Calculated properties

orthorhombic BeTi$_{3}$ (space group No. 71); PBE (remark: doubtful: the cell and its end members may not have kept one structure); energy of mixing from Be and Ti in the P63/mmc structure 24.52 meV/atom